DFT results

the transition state of the gas-phase ligand exchange HfI4 + GeH4 → HfHI3 + GeH3I, singlet path by ωB97X-D3(BJ) -> Hf-I distance (breaking bond) 2.87 Å, Hf-I Mayer bond order (breaking bond) 0.62, Ge-H distance (breaking bond) 1.81 Å, Ge-H Mayer bond order (breaking bond) 0.37, Hf-H distance (forming bond) 1.92 Å, Hf-H Mayer bond order (forming bond) 0.50